r²SCAN gives Hf3NiPd3As4 (space group Pm) an electrons per atom (filled shells, Hf 5d) of 3.1, a band centre from the Fermi level (filled shells, Hf 5d) of -3.30 eV, an electrons per atom (filled shells, Ni 3d) of 8.9, a band centre from the Fermi level (filled shells, Ni 3d) of -2.10 eV, an electrons per atom (filled shells, Pd 4d) of 9.2 and a band centre from the Fermi level (filled shells, Pd 4d) of -3.95 eV.